DFT results

Q: What does r2SCAN+rVV10 give for 1,2,4-triazole adsorbed on amorphous SiO2 with 2.1 OSiMe3 and 2.1 OH per nm² (coverage 0.69 × 10¹⁴ cm⁻², molecular state) (remark: distant slab atoms move, so it may depend on the cell's size; one small patch, and a learned potential made the glass; the surface is metastable, as it has a lower form)?
A: The surface preparation energy (distortion to the adsorption geometry) is 0.27 eV, the E_def(adsorbate) is 0.02 eV, the interaction energy of the deformed adsorbate and surface is -1.10 eV and the dispersion component of the adsorption energy from the nonlocal correlation functional is -0.25 eV.

Q: What does r2SCAN+rVV10 give for H2 on H-terminated Si(111), all top-layer Si dangling bonds capped by H (coverage 0.87 × 10¹⁴ cm⁻², molecular state)?
A: The surface preparation energy (distortion to the adsorption geometry) is 0.00 eV, the E_def(adsorbate) is 0.00 eV, the interaction energy of the deformed adsorbate and surface is -0.02 eV, the dispersion component of the adsorption energy from the nonlocal correlation functional is -0.02 eV, the adsorption ΔZPE is 0.02 eV and the top harmonic vibrational wavenumber of the adsorbate is 4417 cm-1.

Task: estimate the r2SCAN+rVV10 result for HNMe2 adsorbed on hydroxylated monoclinic HfO2(001), with 7.6 bridging OH per nm² (coverage 0.95 × 10¹⁴ cm⁻², molecular state).
Answer: surface preparation energy (distortion to the adsorption geometry) 0.37 eV, E_def(adsorbate) 0.04 eV, interaction energy of the deformed adsorbate and surface -1.61 eV and dispersion component of the adsorption energy from the nonlocal correlation functional -0.36 eV

Q: What does r2SCAN+rVV10 give for Ga(NMe2)3 adsorbed on hydroxylated α-Al2O3(0001), with 15.3 bridging OH per nm² (coverage 0.73 × 10¹⁴ cm⁻², molecular state)?
A: The surface preparation energy (distortion to the adsorption geometry) is 0.71 eV, the E_def(adsorbate) is 1.14 eV, the interaction energy of the deformed adsorbate and surface is -3.45 eV and the dispersion component of the adsorption energy from the nonlocal correlation functional is -0.77 eV.